First-principles data

crystal	space group	functional	result
Hf$_2$ZrVN$_4$	#187	r2SCAN+D3(BJ)-ATM+SOC	density of states N(E) averaged over approximately E$_F$ ± 0.2 eV 0.520 states/eV per atom
La$_2$PtSe	#166	MACE-MPA-0 (machine-learned potential)	cell volume per atom 28.8 Å³ per atom
RbKPtH$_2$	#160	LDA	lowest q = 0 optical phonon frequency ν$_{opt}$ (minus sign if imaginary) 77.39 cm^-1; relative permittivity ε$_r$ (electronic contribution, averaged over directions) 3.540; isotropically averaged refractive index n(λ → ∞) 1.881; birefringence (n$_e$ − n$_o$) -0.069
LuCuSn	#194	HSE06	E$_{form}$ -0.59 eV per atom